Simulation summary

crystal  symmetry  system  method  remark  result  expt.
BaAlAu2Ga  I-4m2  -  LDA  -  cell volume per atom 21.7 Å3/atom  -
In3AlPSb3  Amm2  -  HSE06  without LO-TO splitting  highest phonon wavenumber at q = 0 (without LO–TO splitting) 328 1/cm  -
orthorhombic PtRhCuAl3  Pmm2  -  r2SCAN+SOC  -  near-Fermi-level density of states (DOS, window half-width ≈ 0.2 eV) 0.425 states/eV per atom  -
rhombohedral BaMgAu2  R-3m  -  HSE06  -  incompressibility 43 GPa  -
Ruddlesden-Popper Ba2SnO4  I4/mmm  -  PBEsol+D3(BJ)  -  calculated Eg 2.75 eV  -
tetragonal Pd5Ag  P4/mmm  -  EAM (force field)  without LO-TO splitting  highest phonon wavenumber at q = 0 (without LO–TO splitting) 209 1/cm  -
zinc oxide  -  +1% strain applied along the [1-100] axis  r2SCAN  -  strain-induced change in total energy 0.441 meV atom⁻¹; longitudinal stress in uniaxial tension (+) or compression (−) 1.208 GPa  -
NaAlSe2  R-3m  -  MS-B86bl  -  hole effective mass mh* harmonically averaged over directions 0.559 m₀  -
tetragonal Zr2Ge  I4/mcm  -  r2SCAN+SOC  -  cell volume per atom 20.0 Å3/atom  -
cubic cerium dioxide  -  under uniaxial strain of +1.5% in the [001] direction, other dimensions fixed  HSE06+BSE  doubtful  binding energy of the first direct exciton 0.439 eV; lowest dipole-allowed exciton energy 3.149 eV; refractive index at 589 nm including excitonic effects 2.770  unstrained CeO2 (Fm-3m): refractive index = 2.33
FeO2  P42nm  +0.8% uniaxial strain along [100]  PBE0  -  maximum local spin moment 1.877 Bohr magnetons  -
orthorhombic K2TaNbO6  Imm2  -  OFR2  -  cell volume per atom 12.8 Å3/atom  -